First-principles data

Task: estimate the RPBE result for a single Mo adatom on Al(111) with 0.25 ML Pt substituted into the top layer (remark: the same calculation in r2SCAN+rVV10 missed its lab check on metal adatoms; a lower site may have been missed; the adatom is metastable, as it's lower once it enters or rearranges the surface; the added element's arrangement is assumed).
Answer: Eb of the adatom relative to the free atom (negative = bound) -2.632 eV

Q: What does RPBE give for a single Sn adatom on Ir(111) (remark: the same calculation in r2SCAN+rVV10 missed its lab check on metal adatoms)?
A: The Eb of the adatom relative to the free atom (negative = bound) is -4.079 eV.

Task: estimate the rev-vdW-DF2 result for a single In adatom on monolayer h-BN (remark: the same calculation in r2SCAN+rVV10 missed its lab check on metal adatoms).
Answer: Eb of the adatom relative to the free atom (negative = bound) -0.294 eV

Task: estimate the PBEsol result for a single Al adatom on W(100) (remark: the same calculation in r2SCAN+rVV10 missed its lab check on metal adatoms).
Answer: Eb of the adatom relative to the free atom (negative = bound) -5.184 eV

Q: What does r²SCAN+rVV10 give for a single Au adatom on Au(111) under 3% of biaxial tension (remark: this method missed its lab check on metal adatoms)?
A: The Eb of the adatom relative to the free atom (negative = bound) is -3.217 eV.

Task: estimate the r²SCAN+rVV10 result for a single Pt adatom on graphene under 3% of biaxial tension (remark: this method missed its lab check on metal adatoms).
Answer: Eb of the adatom relative to the free atom (negative = bound) -1.974 eV

Q: What does HSE06+D3(BJ)//r²SCAN+rVV10 give for O adatom on clean wz-ZnO(10-10), single-adatom limit (remark: not checked against measurements)?
A: The Eb of the adatom relative to the free atom (negative = bound) is -1.628 eV.

Q: What does RPBE give for an aluminum adatom on rhodium (100) (remark: the same calculation in r2SCAN+rVV10 missed its lab check on metal adatoms)?
A: The Eb of the adatom relative to the free atom (negative = bound) is -4.635 eV.

Task: estimate the r²SCAN+rVV10 result for a single W adatom on Cu(111) with 0.25 ML Ir substituted into the top layer (remark: this method missed its lab check on metal adatoms; the adatom is metastable, as it's lower once it enters or rearranges the surface; the added element's arrangement is assumed).
Answer: Eb of the adatom relative to the free atom (negative = bound) -4.599 eV

Q: What does rev-vdW-DF2 give for a single Sb adatom on clean GaN(10-10) (remark: not checked against measurements)?
A: The Eb of the adatom relative to the free atom (negative = bound) is -2.444 eV.

Task: estimate the r²SCAN+rVV10 result for a single Hf adatom on clean RuAl(110) (remark: this method missed its lab check on metal adatoms; the slab's magnetism may be an artefact).
Answer: Eb of the adatom relative to the free atom (negative = bound) -7.156 eV

Q: What does PBEsol give for a single Na atom adsorbed on monolayer 1T-PtSe2 (remark: the same calculation in r2SCAN+rVV10 missed its lab check on metal adatoms)?
A: The Eb of the adatom relative to the free atom (negative = bound) is -1.658 eV.

Q: What does r²SCAN+rVV10 give for a single Nb adatom on Ni(100) (remark: this method missed its lab check on metal adatoms)?
A: The Eb of the adatom relative to the free atom (negative = bound) is -5.972 eV.

Q: What does PBEsol give for one Ni atom adsorbed on the Ta(110) slab with an applied equibiaxial tensile strain of 3% (remark: the same calculation in r2SCAN+rVV10 missed its lab check on metal adatoms)?
A: The Eb of the adatom relative to the free atom (negative = bound) is -5.579 eV.

Q: What does rev-vdW-DF2 give for a single Au adatom on monolayer 1T-SnS2 (remark: the same calculation in r2SCAN+rVV10 missed its lab check on metal adatoms)?
A: The Eb of the adatom relative to the free atom (negative = bound) is -1.986 eV.

Q: What does PBEsol give for a nickel adatom on zinc (0001) (remark: the same calculation in r2SCAN+rVV10 missed its lab check on metal adatoms; the adatom is partly embedded, or the surface buckles under it)?
A: The Eb of the adatom relative to the free atom (negative = bound) is -3.420 eV.